Computed values

MACE-MPA-0 (machine-learned potential) predicts that TaTiO4 (No. 36) has an E_f of -2.9 eV per atom. r²SCAN gives Sn2Cu2Y (No. 129) (+2% (001) biaxial strain, out-of-plane dimension fixed) a strain energy E_s of 9.425 meV atom⁻¹ and an average in-plane stress (tensile positive) of 3.538 GPa. PBEsol+SOC gives ScSmP2 (No. 166) an average DOS within approximately ±0.2 eV of the Fermi level of 2.446 states/eV per atom, a largest atomic spin magnetic moment of 5.150 μ_B and a largest magnitude of the atomic orbital moment μ_L of 2.145 μ_B. MACE-MPA-0 (machine-learned potential) gives Mo2V3Zr2 (No. 166) (remark: doubtful: it relaxed to a cell whose proportions differ from the given one's by over 8%) an E_f of 0.1 eV per atom. evGW0@r2SCAN gives GaHg2NaS4 (No. 40) a computed band gap of 1.5 eV. B3LYP gives TiPtS2Se2 (P-3m1) (-1.5% biaxial strain in the (11-20) plane) a computed band gap of 0.6 eV. v2-sregTM gives Al2B2P3Sb (No. 160) a directional harmonic mean hole mass ⟨1/m_h*⟩⁻¹ of 0.305 m_0. GGA-PBEsol predicts that Pt2La3O7 (No. 139) (using the La3Ni2O7 cell parameters) has an average DOS within approximately ±0.4 eV of the Fermi level of 0.145 states/eV per atom. GGA-PBEsol predicts that γ-Ge3N4 has a median of the energy distribution of optical transitions of 7.551 eV. GFN1-xTB (tight binding) predicts that Cu4I3Cl (No. 215) ((001) in-plane biaxial strain of -1.5%) has a directional harmonic mean hole mass ⟨1/m_h*⟩⁻¹ of 1.122 m_0, a strain energy E_s of 1.889 meV atom⁻¹ and an average in-plane stress (tensile positive) of -0.740 GPa. HSE gives TlLa2RbSe4 (No. 187) a computed lowest direct bandgap of 3.259 eV and a directional harmonic mean hole mass ⟨1/m_h*⟩⁻¹ of 0.973 m_0. GGA-PBEsol predicts that CuMg4O5 (No. 87) has an average DOS within approximately ±0.2 eV of the Fermi level of 0.383 states/eV per atom, a DOS spin polarization near E_F of -50.30 % and a largest atomic spin magnetic moment of 0.174 μ_B. r²SCAN predicts that UAg2O4 (No. 65) (remark: doubtful) has a directional harmonic mean hole mass ⟨1/m_h*⟩⁻¹ of 1.529 m_0. GGA-PBEsol predicts that Ni4Co (No. 87) (shear strain of +1.5% between the [110] and [001] directions) has a mean NN distance of 2.425 Å, a minimum first-shell distance around Co of 2.428 Å and a longest Co bond length in the first coordination shell of 2.461 Å. r2SCAN+D3(BJ) gives C10H14O4Pt (No. 2) (P = 2 GPa) a CBM effective mass of 2.25 m_0. HSE predicts that Hf3AlN2 (Immm) (remark: doubtful: it includes the strain energy of another functional's geometry) has an E_f of -0.9 eV per atom. MS1 predicts that Mg5Pb2S4Se3 (No. 160) has a CBM effective mass of 1.05 m_0. r²SCAN predicts that LuTlRb2Cl6 (No. 123) has an E_f of -2.0 eV per atom. r2SCAN+D4 predicts that C6H10O6 (No. 5) (P = 6 GPa) has a mean atomic volume of 7 Å^3/atom. MACE-MPA-0 (machine-learned potential) predicts that GaNiLu2 (No. 123) has a mean atomic volume of 20 Å^3/atom. PET-OMAD-S (machine-learned potential) gives Cr3Ge (Pm-3n) (-4.5% biaxial strain in the (111) plane, other dimensions held) a strain energy E_s of 91.99 meV atom⁻¹ and an average in-plane stress (tensile positive) of -31.89 GPa. GGA-PBEsol predicts that Lu2NBi (No. 129) has an E_f of -1.3 eV per atom. GGA-PBEsol gives InZnSbSe (No. 160) a minimum optical phonon frequency ω_min at the Γ point (imaginary modes negative) of 34.17 1/cm. SCAN gives Pd2CoSn (F-43m) an average DOS within approximately ±0.2 eV of the Fermi level of 0.421 states/eV per atom, an avg. Fermi velocity v_F of 8.640 10⁵ m/s, a DOS spin polarization near E_F of -15.28 % and a largest atomic spin magnetic moment of 1.896 μ_B.